Calculated properties

Fe1 Rh2 Ti3 (space group P4/mmm, tetragonal), (110) slab, t_film = 4.1 Å by DFT-PBEsol -> surface energy 2.22 J/m2
Hf2 Rh3 Zr3 (space group Immm, orthorhombic), (100) slab, t_film = 8.5 Å by DFT (r2SCAN) -> density of states within about 0.2 eV of the Fermi level 0.739 states/eV per atom
Ag2 Cu7 (space group C2/m, monoclinic) by hybrid DFT (HSE06) -> density of states within about 0.2 eV of the Fermi level 0.204 states/eV per atom
Ge1 Ru3 Si2 (space group P4/mmm, tetragonal), (110) slab, t_film = 8.3 Å by PET-MAD-S 1.6 (machine-learned potential) -> surface energy 1.67 J/m2
Co1 Cs2 F1 S2 (space group P3̄m1, trigonal) by hybrid DFT (HSE06) -> volume 22.1 Å³/atom
PtAl₂ (platinum dialuminide), thin (311)-oriented layer, ca. 7 Å thick by DFT (r2SCAN) -> theoretical band gap 0.00 eV
B1 La1 Ni4 (space group P3̄1m, trigonal), point defect Al(B), substituted fraction x = 1/6 by hybrid DFT (HSE06) -> density of states within about 0.4 eV of the Fermi level 0.334 states/eV per atom
Hf3Pd2In3 (space group P-62m) by SevenNet-0 (machine-learned potential) -> volume 20.4 Å³/atom